| formula | symmetry | case | theory | remark | result |
|---|---|---|---|---|---|
| cubic ZrSe2 | Fm-3m, No. 225 | - | PBEsol | doubtful | density of states within about 0.2 eV of the Fermi level 0.521 states/eV per atom |
| trigonal PbGe5C2 | P3m1, No. 156 | at 4 GPa | GFN1-xTB (tight binding) | - | density of states within about 0.2 eV of the Fermi level 0.178 states/eV per atom |
| tetragonal AlTc2 | I4/mmm, No. 139 | -1.5% uniaxial strain along [001] | optB88-vdW | - | density of states within about 0.2 eV of the Fermi level 0.576 states/eV per atom; mean Fermi velocity 4.296 10⁵ m/s; energy relative to the unstrained cell 1.558 meV/atom; uniaxial stress, positive in tension -2.263 GPa |
| VFeSe2Te2 | - | ultrathin sheet, on the lattice of FeVS2Te2 | PBEsol | doubtful | density of states within about 0.2 eV of the Fermi level 0.401 states/eV per atom |
| tetragonal TaGe | I-4m2, No. 119 | on the lattice of GaGe | PBE+SOC | - | density of states within about 0.2 eV of the Fermi level 0.703 states/eV per atom |
| tetragonal ordered Ta0.5Nb0.5Mo3 | P4/mmm, No. 123 | - | PW91 | - | density of states within about 0.2 eV of the Fermi level 0.766 states/eV per atom |
| Sr2TiMnO6 | P4/mmm | - | r2SCAN | not the ground state; doubtful | density of states within about 0.2 eV of the Fermi level 0.067 states/eV per atom; spin polarisation near the Fermi level -26.85 % |
| tetragonal InPdSi | I4mm, No. 107 | on the lattice of AuInSi | PBEsol | - | density of states within about 0.2 eV of the Fermi level 0.467 states/eV per atom; mean Fermi velocity 8.500 10⁵ m/s |
| cubic InAuPd2 | Fm-3m, No. 225 | - | PBEsol | - | density of states within about 0.2 eV of the Fermi level 0.381 states/eV per atom; mean Fermi velocity 8.985 10⁵ m/s |
| FeTe | - | ultrathin sheet | r2SCAN | doubtful | density of states within about 0.2 eV of the Fermi level 0.497 states/eV per atom; spin polarisation near the Fermi level 25.58 % |
| SnSeTe | - | ultrathin sheet | rSCAN | - | density of states within about 0.2 eV of the Fermi level 0.268 states/eV per atom |
| layered perovskite MoSr2O4 | I4/mmm, No. 139 | at 6 GPa | LAK | - | density of states within about 0.2 eV of the Fermi level 0.309 states/eV per atom |